Simulation summary

r2SCAN gives Ba₂YbIrO₆ (Fm3̄m, #225) an absolute local spin moment on Yb including SOC of 0.78 μ_B, an absolute local spin moment on Ir including SOC of 0.78 μ_B and a total spin magnetic moment with spin-orbit coupling of 2.69 μB per formula unit.